First-principles data

r²SCAN+rVV10 gives NaAs4O6Br [C2/m] a static dielectric constant of 14.2.
optB86b-vdW predicts that PdPtHfS6 [Cm] has a theoretical band gap of 0.00 eV.
r²SCAN with spin-orbit coupling predicts that defect chalcopyrite HgAl₂Te₄ has a share of the conduction edge's spins on one axis in r2SCAN of 50 %, a spin splitting at the conduction edge in r2SCAN of 2 meV, a spin splitting at the valence edge in r2SCAN of 0.000 meV, a split-off energy of the valence edge in r2SCAN of 0.802 eV and a linear coefficient of the conduction edge's spin splitting in r2SCAN of 0.23 eV Å.
HSE predicts that Ba2AgPI2 [P63/mmc] has a theoretical least direct gap of 1.78 eV.
r²SCAN predicts that CsPbSb [Imm2] has a density of 5.91 g/cm³, an energy above competing phases of 19 meV/atom and a cohesive energy of 2.47 eV/atom.
r²SCAN+rVV10 predicts that Bi3Te2Cl10 [P-1] has a lowest optical vibration of 20 cm⁻¹ and a highest vibration at Γ, with the longitudinal shift of 312 cm⁻¹.
HSE predicts that monoclinic Sr₄SiI₄ [#12] has a theoretical band gap of 0.96 eV.
r²SCAN+rVV10, for the best-conducting or the mean polarisation predicts that orthorhombic Sr-Pd-Tl compound SrPdTl₂ [#63] has an energy of the lowest plasmon for the best-conducting or the mean polarisation of 10.64 eV.